Calculated properties

DFT (r2SCAN) gives intermetallic CaZn4 (space group I4/mmm, #139) a crystal density of 5.42 g/cc, a decomposition energy (negative if stable) of 26 meV/atom, an energy of cohesion of 1.84 eV per atom and an electronic density of states at the Fermi level N(EF) of 0.46 per eV per atom.
DFT (r2SCAN) gives the hafnium tungsten oxide Hf7WO16 (space group P1, #1) a crystal density of 10.59 g/cc, a decomposition energy (negative if stable) of 70 meV/atom and an energy of cohesion of 7.60 eV per atom.
r²SCAN+rVV10 predicts that Pd4AuIn (space group C2/m) has a crystal density of 12.92 g/cc, a decomposition energy (negative if stable) of 17 meV/atom, an energy of cohesion of 4.40 eV per atom and an electronic density of states at the Fermi level N(EF) of 0.38 per eV per atom.
DFT (r2SCAN) predicts that intermetallic Y2Cu5Al5 (space group Pmmm, #47) has a crystal density of 5.44 g/cc, a decomposition energy (negative if stable) of -17 meV/atom, an energy of cohesion of 4.29 eV per atom and an electronic density of states at the Fermi level N(EF) of 0.27 per eV per atom.
DFT (r2SCAN) gives Tb3Cu4Ge4 (space group Immm) a crystal density of 8.80 g/cc, a decomposition energy (negative if stable) of -22 meV/atom and an electronic density of states at the Fermi level N(EF) of 0.19 per eV per atom.
r²SCAN+rVV10 predicts that the lithium rhodium oxide LiRhO2 (space group Fd-3m, #227) has a crystal density of 6.26 g/cc, a decomposition energy (negative if stable) of 10 meV/atom and an energy of cohesion of 4.73 eV per atom.
DFT (r2SCAN) gives the gadolinium actinium bismuth oxide Gd15AcBi16O48 (space group R3, #146) a crystal density of 8.69 g/cc, a decomposition energy (negative if stable) of 84 meV/atom and an energy of cohesion of 5.41 eV per atom.
DFT (r2SCAN) gives intermetallic Sc2ZnGa5 (space group Pbam, #55) a crystal density of 6.30 g/cc, a decomposition energy (negative if stable) of -10 meV/atom, an energy of cohesion of 3.48 eV per atom and an electronic density of states at the Fermi level N(EF) of 0.30 per eV per atom.
r²SCAN+rVV10 predicts that intermetallic Ta2MnAl3 (space group R-3m, #166) has a crystal density of 9.11 g/cc, a decomposition energy (negative if stable) of -31 meV/atom, an energy of cohesion of 5.59 eV per atom and an electronic density of states at the Fermi level N(EF) of 0.50 per eV per atom.
DFT (r2SCAN) predicts that TiTaSbO6 (space group Pna21, #33) has a crystal density of 6.38 g/cc, a decomposition energy (negative if stable) of 59 meV/atom and an energy of cohesion of 6.22 eV per atom.
DFT (r2SCAN) predicts that intermetallic PdSn3 (space group Cmce, #64) has a crystal density of 8.36 g/cc, a decomposition energy (negative if stable) of 50 meV/atom, an energy of cohesion of 3.67 eV per atom and an electronic density of states at the Fermi level N(EF) of 0.38 per eV per atom.
DFT (r2SCAN) predicts that Na3Ca2BiO6 (space group Fddd) has a crystal density of 4.72 g/cc, a decomposition energy (negative if stable) of -31 meV/atom and an energy of cohesion of 4.34 eV per atom.
DFT (r2SCAN) predicts that the barium bismuth iridium oxide Ba5BiIr4O18 (space group P1, #1) has a crystal density of 7.43 g/cc, a decomposition energy (negative if stable) of 32 meV/atom and an energy of cohesion of 5.04 eV per atom.
DFT (r2SCAN) predicts that Co14Pd2Si16B (space group P1) (no spin) has a crystal density of 6.43 g/cc, an energy of cohesion of 5.07 eV per atom and an electronic density of states at the Fermi level N(EF) of 0.187 per eV per atom.
revTPSS predicts that FeCo6 (space group C2/m) has a crystal density of 9.05 g/cc and an electronic density of states at the Fermi level N(EF) of 1.04 per eV per atom.
In experiments on AlAs (F-43m), the density is 3.76 g/cm³ (zincblende, calculated from lattice parameter) and the cohesive energy is 179 kcal/mol (zincblende). DFT (r2SCAN) gives zinc blende aluminum arsenide (space group F-43m, #216) a crystal density of 3.70 g/cc, a decomposition energy (negative if stable) of -626 meV/atom and an energy of cohesion of 3.86 eV per atom.